- potassium sodium gallium antimonide (K6Na3GaSb4) (P6_3/mmc): r²SCAN+rVV10 shifted to the HSE06 gap theoretical onset above band gap 0.13 eV, onset of direct absorption at 10 per μm 2.07 eV, direct absorption at 589 nm 13 per μm, efficiency of an ideal solar cell 0.5 μm thick by direct absorption 28.2 %
- Fe5O3F7 (C2): r²SCAN+U shifted to the HSE06 gap theoretical onset above band gap 0.11 eV, onset of direct absorption at 10 per μm 3.02 eV, direct absorption at 589 nm 0.88 per μm, efficiency of an ideal solar cell 0.5 μm thick by direct absorption 18.2 %
- MgCdTeSe (I2_12_12_1): r²SCAN+rVV10 shifted to the HSE06 gap theoretical onset above band gap 0.07 eV, onset of direct absorption at 10 per μm 3.56 eV, direct absorption at 589 nm 0.00 per μm, efficiency of an ideal solar cell 0.5 μm thick by direct absorption 16.8 %
- silver chromium fluoride (AgCrF6) (P-1): r²SCAN+U+rVV10 shifted to the HSE06 gap theoretical onset above band gap 0.12 eV, onset of direct absorption at 10 per μm 2.70 eV, direct absorption at 589 nm 0.00 per μm, efficiency of an ideal solar cell 0.5 μm thick by direct absorption 10.5 %